5-layer stack of BN in Ab Ca Bc Cb Bc stacking, stacking written from the bottom layer up, anion sites capitalized by rev-vdW-DF2 (remark: not checked against measurements) → vdW gap d_vdW between layers 1 and 2 from the bottom (atomic plane to atomic plane) 3.271 Å, vdW gap d_vdW between layers 2 and 3 from the bottom (atomic plane to atomic plane) 3.258 Å, vdW gap d_vdW between layers 3 and 4 from the bottom (atomic plane to atomic plane) 3.271 Å, vdW gap d_vdW between layers 4 and 5 from the bottom (atomic plane to atomic plane) 3.284 Å
CN adsorbed on Mo(111), slab cell with a surface area of 1.2 nm² by rev-vdW-DF2 (remark: the surface itself rearranges; a forced packing, past saturation) → ΔEf per adsorbate at θ = 15.8 nm⁻² (ref. CH₄(g), NH₃(g), H₂(g)) 2.02 eV, ΔEf per adsorbate at θ = 17.5 nm⁻² (ref. CH₄(g), NH₃(g), H₂(g)) 2.29 eV
monoclinic hafnium oxide (P2₁/c), interstitial Ta, μ_tot(q = +4) = 1 μB, μ_tot(q = +3) = 0 μB by HISS (remark: the spin is unsure; an unsure charge correction; the host also self-traps holes; such values missed their lab check) → classical (Franck-Condon) emission energy for radiative hole capture at charge +3 2.87 eV, E_abs for hole photoemission to the valence band from q = +4 (vertical) 4.53 eV
L1₁-ordered CuPt by RPBE (remark: not checked against measurements) → Fermi surface area (both spin channels included) 35.9 Å⁻², Fermi velocity averaged over the Fermi surface 7.87 ×10⁵ m/s, g(EF), electronic density of states per atom at the Fermi level 0.419 states/(eV atom)
RhCl(PF₃)₂ adsorbed on Rh(111) with a precoverage of 5.1 C₂H₅ nm⁻², slab cell with a surface area of 1.57 nm² by RPBE//rev-vdW-DF2 (remark: the same calculation in rev-vdW-DF2 missed its lab check on clean surfaces) → E_ads (negative if bound) 1.05 eV
sandwich of non-crystalline HfO₂ between TiN(001) slabs (oxygen content raised by 5.2 atoms per nm²), O atom (bonded to 2 Hf at 2.05 to 2.07 Å and 1 Ti at 2.13 Å; 2.4 Å from the defect's centre; 2.1 Å into the amorphous HfO2 from the electrode's outer plane) at interstitial O (1.5 Å into the amorphous HfO2 from the electrode's outer plane) in a stack by LAK ΔSCF on r2SCAN geometries (remark: atoms' shifts narrowly missed their lab check; one small model of the interface; the stack has a lower, rebuilt form; includes a wider rearrangement of the stack; atoms move off their sites) → defect-induced shift in the O 1s binding energy of the same atom -0.55 eV
Σ3 (33-1)_1/(1 1 13)_2 ATGB (rotation axis [1-10]) in diamond-cubic Si by GGA-PBEsol (remark: not checked against measurements) → grain boundary formation energy 0.684 J m-2
amorphous In-Ga oxide (In:Ga = 2:1), In atom (neighbours O at 2.06, 2.10, 2.13, 2.19 and 2.33 Å; nearest metal Ga at 3.03 Å; 4.63 Å from the defect) at an O vacancy (charge +1; the missing O was bonded to 1 In and 2 Ga; nearest metals Ga at 2.0 Å, In at 2.1 Å, Ga at 2.6 Å, Ga at 2.9 Å and In at 3.6 Å) by r²SCAN (remark: not checked against measurements; a learned potential made the glass; the structure isn't a minimum in HSE06; it may ionize in a larger cell; this method's Ga and In couplings were 30 to 70% too small in two measured radicals; the isotropic part lacks core polarization; this form is never the stable one in HSE06) → isotropic hyperfine constant A_iso of ¹¹⁵In 190 MHz, smallest-magnitude eigenvalue of the In-115 hyperfine matrix 189 MHz, A_mid(¹¹⁵In) (hyperfine principal value of intermediate magnitude) 190 MHz, principal ¹¹⁵In hyperfine coupling constant of greatest magnitude 193 MHz
wurtzite-structure GaN with an overall cation-site Sc fraction of 25% and the dopants placed only in every other basal plane, supercell of Ga₃₆Sc₁₂N₄₈, σij = 0 for all components by GGA-PBEsol (remark: not checked against measurements) → electromechanical coupling coefficient k_t² 4.1 %
amorphous InGaZnO₄, Zn atom (bonded to 4 O at 1.91 to 2.13 Å), quenched, defect-free, sample ID 2 by HSE06 on r2SCAN geometries (remark: such values missed their lab check; a learned potential made the glass) → zinc-67 quadrupolar coupling C_Q 33.4 MHz
corundum (alumina), vacancy–F complex (V_{O}–F_{O}), minimum-energy configuration at every charge state by r²SCAN (remark: not checked against measurements) → relaxation volume in charge state 0 4.0 Å³
amorphous SiO2 with 4.1 OH per nm², reaction O-H* + Ru(tmm)(CO)3 → O-Ru(CO)3(tmm·H)* (Ru(tmm)(CO)3 = tricarbonyl(trimethylenemethane)ruthenium) at a full inhibitor layer of (tert-butyl)(dimethylamino)dimethylsilane (bound by SiMe2(tBu)(NMe2) + H* → SiC6H15* + C2H7N; 2.1 per nm²), 1.45 nm² cell, gas at 10 Pa by transition-state theory on optB88-vdW//r2SCAN+rVV10 (remark: not checked against measurements; from a constrained structure, not a true saddle; one patch of a glass that a learned potential made; the product can fall back, so it assumes a further step that takes 1 s; the slab has a lower form; with estimated vibrations) → log10(net TOF / s⁻¹) at 150 °C, without competing reactions -16.2, log10(net TOF / s⁻¹) at 250 °C, without competing reactions -15.8, log10(net TOF / s⁻¹) at 350 °C, without competing reactions -15.6
the reaction Mo((CH3)3CN)2(N(CH3)2)2* + H* → Mo((CH3)3CN)2(N(CH3)2)* + HN(CH3)2* on Mo/N-terminated β-Mo2N(001) by rev-vdW-DF2 (remark: the program warned about an electronic state; the saddle is only one stage's, and another may be higher; DFT didn't follow the whole path) → d(Mo–N) at the transition state for the bond being cleaved 2.38 Å, N-H separation at the saddle point for the nascent bond 1.29 Å, modulus of the imaginary harmonic frequency of the transition structure on a rigid slab 894 cm⁻¹, transition-state net Bader charge of the adsorbate -1.26 e, E_ZPE(TS) − E_ZPE(IS) 0.04 eV
a-Si₃N₄ surface (4.3 NH₂ nm⁻², 4.3 NH nm⁻²), band of the symmetric N-H stretch of NH2 bonded to Si (3 modes per cell), 1.2 nm² per periodic cell by GGA-PBEsol (remark: such values missed their lab check in r2SCAN+rVV10; one small patch, and a learned potential made the glass) → intensity-weighted ⟨ν̃_harm⟩ 3403 cm⁻¹
clean (110)-oriented NiAl surface, surface Ni atom (bonded to 6 Al and 4 Ni, and to C of the adsorbate; 0.1 Å below the adsorbate-free surface's top heavy atom; one of 2 alike) beside intact adsorbed CH2, coverage 1.08 × 10¹⁴ cm⁻² by r2SCAN on r2SCAN+rVV10 geometries → Bader charge on Ni in the ground state -1.20 e, final-state partial charge on Ni from Bader analysis, including the charge of the core hole -0.50 e, max–min spread in initial-state Ni 2p3/2 chemical shifts among like atoms 0.10 eV
ruthenium interstitial in amorphous Ni₅₅W₄₅, relaxed from the largest voids, site-averaged by r²SCAN (remark: this method missed its lab check; a learned potential made the glass; single hops understate the barrier to diffusion) → smallest single-jump activation barrier 2.41 eV